{"compound": "M-phase (P21/c) Hf0.5Zr0.5O2 (-111) film with 6 layers of metal ions and vacuum on both sides", "system": "Hf planes alternating with Zr planes, no capping or adsorbates", "method": "one-shot HSE06 on r2SCAN+rVV10 orbitals and geometries", "remark": "this method missed its lab check; the k-mesh can miss a band edge", "ionisation energy from the bulk band edge (mean of both faces) [eV]": 7.95}
{"compound": "free-standing (100) slab of nonpolar orthorhombic (Pbcn) HfO2 with 8 cation layers", "system": "Miller indices referred to a 4.9 × 5.7 × 5.2 Å cell, clean surface", "method": "one-shot HSE06 on r2SCAN+rVV10 orbitals and geometries", "remark": "not checked against measurements; the k-mesh can miss a band edge", "two-surface average ionization energy (IE) [eV]": 8.46, "electron affinity χ (two-surface average) [eV]": 2.84, "calculated band gap (counting any surface states) [eV]": 5.62}
{"compound": "M-phase (P21/c) ZrO2 (100) film with 6 layers of metal ions and vacuum on both sides", "system": "double-sided HF adsorption, 2 per side per 28 Å² cell", "method": "r2SCAN+rVV10", "remark": "the same calculation in HSE06 missed its lab check; sensitive to the arrangement of H; the k-mesh can miss a band edge", "ionisation energy from the bulk band edge (mean of both faces) [eV]": 7.93}